DFT results

Task: estimate the DFT (r2SCAN) result for Sc2InAl [Pmmm].
Answer: orbital-resolved DOS at E_F for Sc 3d (eV⁻¹ per Sc atom) 0.75, orbital-resolved DOS at E_F for In 5s (eV⁻¹ per In atom) 0.009, orbital-resolved DOS at E_F for In 5p (eV⁻¹ per In atom) 0.17 and orbital-resolved DOS at E_F for Al 3p (eV⁻¹ per Al atom) 0.20